Simulation summary

* strontium titanium hafnium oxide (SrTi2HfO6) (space group P4/mmm), at 4 GPa: LDA V/N 10.9 Å³/atom